Formula & Symmetry & System & Functional & MLIP migration energy for vacancy-mediated Na diffusion along the most favorable pathway [eV] \\
\hline
Na₂ZnSiO₄ & Pc, no. 7 & ion: Na, by: vacancy, directions: 1 & a learned potential (on structures that it relaxed and DFT didn't) & 0.34 \\